Computed values

[r²SCAN-D4//ωB97X-D3(BJ)] gas-phase DI channel e⁻ + SnFBr2 → 2e⁻ + SnBr2⁺ + F (remark: not checked against measurements): thermodynamic energy threshold E_thr at 0 K = 12.52 eV
[r²SCAN ΔSCF on r²SCAN+rVV10 geometries] pristine NiAl (110) facet, surface Al atom (bonded to 6 Ni and 2 Al, and to F of the adsorbate; 0.1 Å above the adsorbate-free surface's top heavy atom) beside reacted hexafluorobutadiene (split into 2 × F (on Al) and C4F4 (on Al and Ni)), adsorbed at a surface density of 1.08 × 10¹⁴ per cm² (remark: its lab check passed, but had no case like this; its calibration, in a metal, may not carry over; other products may be lower): Al 2p3/2 binding energy (referenced to the Fermi level, calibrated to one measured line) = 72.85 eV
[a collision-limit estimate on r²SCAN-D4//PBE0-D3(BJ)] the gas-phase reaction Si(CH2tBu)(OMe)3 → Si(OMe)3 + CH2tBu (remark: not checked against measurements): log10 of the upper-bound first-order rate constant (s⁻¹) in the high-pressure limit at 200 °C = -18.7, log10 of the upper-bound first-order rate constant (s⁻¹) in the high-pressure limit at 300 °C = -11.8, log10 of the upper-bound first-order rate constant (s⁻¹) in the high-pressure limit at 400 °C = -6.9
[HSE06 on r²SCAN geometries] amorphous Ga-Zn-O with Ga:Zn = 1:5, Ga atom (bonded to 4 O; 3.36 Å from the defect) at interstitial H (charge -1; as H on metal; nearest metals Zn at 1.7 Å, Zn at 1.8 Å, Zn at 2.6 Å, Zn at 3.3 Å and Zn at 3.3 Å) (remark: such values missed their lab check; a learned potential made the glass; usually not the lowest form at this charge): C_Q (e²qQ/h) of ⁷¹Ga = 10.3 MHz